First-principles data

Formula	Symmetry	Functional	Formation energy per atom [eV/atom]
ThK2Cs3P3	P-1, No. 2	r²SCAN+rVV10	-0.71
NbZr2NaN4	Cmmm, No. 65	HSE06	-1.36
TlPt	P6_3/mmc, No. 194	r2SCAN	-0.19
Be2BrF3	C2, No. 5	r2SCAN	-2.89